DFT results

CoAgCu2 intermetallic (#123); PET-OMat-S (machine-learned potential); Hill-averaged shear modulus GH: 45.50 GPa; polycrystalline Young's modulus (Hill): 122.5 GPa; elastic constant C11: 216.1 GPa; elastic constant C12: 78.55 GPa; elastic constant C13: 113.4 GPa; elastic constant C33: 152.2 GPa
MnNiTiO4 (Imma); rigid-ion Morse (force field) (remark: not the ground state); Hill-averaged shear modulus GH: 71.85 GPa; polycrystalline Young's modulus (Hill): 186.0 GPa; highest Γ-point phonon frequency of the simulation cell: 813.6 1/cm; energy relative to the composition-weighted average of Ni2TiO4 and Mn2TiO4 in their Fd-3m forms: 12.41 meV per atom; Poisson's ratio (Hill): 0.294; aggregate compressional wave velocity VP: 7.166 km/s
diamond-cubic germanium; Tersoff (force field); Hill-averaged shear modulus GH: 57.92 GPa; polycrystalline Young's modulus (Hill): 138.5 GPa; elastic constant C11: 138.3 GPa; elastic constant C12: 44.65 GPa; elastic constant C44: 66.78 GPa; Poisson's ratio (Hill): 0.196 [measured: shear modulus = 52 GPa (diamond cubic, 300 K, square root of c44(c11-c12)/2 from single-crystal constants), Young's modulus = 130.3 GPa (cubic, 298 K), C11 = 128.9 GPa (single crystal, 298 K), C12 = 47.9 GPa (diamond, single crystal), C44 = 67 GPa (cubic, single crystal, 298 K, adiabatic), Poisson's ratio = 0.28]
Li6CdCl8 (lithium cadmium chloride) (#225); PBEsol+D3(BJ); Hill-averaged shear modulus GH: 24.70 GPa; polycrystalline Young's modulus (Hill): 60.26 GPa; elastic constant C11: 71.90 GPa; elastic constant C12: 17.84 GPa; elastic constant C44: 23.25 GPa; highest Γ-point phonon frequency of the simulation cell: 435.3 1/cm
Al2In2GaP3As2 (#6); MACE-MPA-0 (machine-learned potential); Hill-averaged shear modulus GH: 32.65 GPa; polycrystalline Young's modulus (Hill): 85.35 GPa; highest Γ-point phonon frequency of the simulation cell: 410.5 1/cm; energy relative to the composition-weighted average of In4GaP3As2 and Al4GaP3As2 in their R3m forms: 8.235 meV per atom; Poisson's ratio (Hill): 0.307; empirically predicted hardness HV: 4.930 GPa
Mo3S4Te2 (#8); MACE-MPA-0+D3(BJ) (machine-learned potential); Hill-averaged shear modulus GH: 38.31 GPa; polycrystalline Young's modulus (Hill): 96.01 GPa; Poisson's ratio (Hill): 0.253
Sc2BiAlO6 (scandium bismuth aluminum oxide) (#146); SevenNet-0 (machine-learned potential); Hill-averaged shear modulus GH: 60.88 GPa; polycrystalline Young's modulus (Hill): 161.2 GPa; elastic constant C11: 254.5 GPa; elastic constant C12: 127.3 GPa; elastic constant C13: 104.1 GPa; elastic constant C33: 204.8 GPa
CoPd2Ni2 intermetallic (#107); PET-OMat-S (machine-learned potential); Hill-averaged shear modulus GH: 74.96 GPa; polycrystalline Young's modulus (Hill): 196.9 GPa; elastic constant C11: 299.4 GPa; elastic constant C12: 88.79 GPa; elastic constant C13: 145.5 GPa; elastic constant C33: 228.8 GPa